Calculated properties

| Crystal | Space group | Case | observed | Theory | Result |
|---|---|---|---|---|---|
| NdAgHg | P-6m2 | - | - | r2SCAN+rVV10 | volume 23.6 Å³ per atom |
| defect chalcopyrite ZnIn₂Se₄ | - | (102)-oriented surface | - | DFT (r2SCAN) | surface energy 0.51 J/m² |
| NiVTe₂ | No. 164 | (011̄2)-oriented surface | - | r2SCAN+rVV10 | surface energy 0.69 J/m² |
| Sb₈S₃ | No. 166 | - | - | r2SCAN+D4 | bulk modulus 35 GPa |
| Fe2GeSi | P4/mmm | - | FeSi0.5Ge0.5 (alloy, P213): saturation moment per atom = 0.1 μB (polycrystal, spontaneous moment) | DFT (r2SCAN) | net magnetic moment 0.00 μB per atom |
| YRu₃B₂ | No. 191 | - | - | DFT (r2SCAN) | bulk modulus 236 GPa |
| Pd₄Cu₃Al₂ | No. 139 | (105)-oriented surface | - | DFT (r2SCAN) | surface energy 1.71 J/m² |
| BaCoTeO6 | P312 | gap: own, wavelength: 589, thickness: 500 | - | r2SCAN+U+rVV10 with independent particles and r2SCAN+U+rVV10's gap, where absorption reaches 1 per μm | photon energy at which absorption reaches 1 per μm 1.94 eV |
| MgScTi(PO₄)₃ | No. 161 | - | - | r2SCAN+U | share of the heat-carrying phonons' scattering that is by four-phonon collisions at 300 K by the Boltzmann equation in r2SCAN+U 20.2 % |
| W₃TeO₁₂ | No. 1 | - | - | Boltzmann equation in r2SCAN | share of the lattice thermal conductivity that is tunnelling between modes at 300 K by the Boltzmann equation in r2SCAN 4.12 %; ratio of the lattice thermal conductivity in r2SCAN at 300 K in the best direction to that in the worst 1.22; lattice thermal conductivity in r2SCAN at 300 K in the worst direction 10.01 W/(m K); mean width of the phonons, as a share of their frequency, in r2SCAN at 300 K 1.5 %; mean lattice thermal conductivity at 300 K by the Boltzmann equation in r2SCAN 10.99 W/(m K) |
| Ho₃CuGeS₇ | No. 173 | (101̄2)-oriented surface | - | DFT (r2SCAN) | surface energy 0.77 J/m² |
| Y₄PdCd | No. 216 | (311)-oriented surface | - | DFT (r2SCAN) | surface energy 1.16 J/m² |
| CuAlGeTe₄ | No. 82 | - | - | DFT (r2SCAN) | density 5.37 g/cm³; energy above competing phases -3 meV/atom; cohesive energy 3.19 eV/atom |
| Rb₂HgAsBr₆ | No. 225 | - | - | r2SCAN+rVV10 | volume 33.2 Å³ per atom |
| Cu3AsSe2S2 | C2 | - | - | Boltzmann equation in r2SCAN | share of the lattice thermal conductivity that is tunnelling between modes at 300 K by the Boltzmann equation in r2SCAN 3.26 %; mean width of the phonons, as a share of their frequency, at 300 K by the Boltzmann equation in r2SCAN 3.28 % |
| Sc₅Zr₃N₈ | No. 166 | - | - | r2SCAN with the coupling to phonons | Sommerfeld coefficient γ in r2SCAN, with any correction for spin-orbit coupling 10.08 mJ/(mol K²) |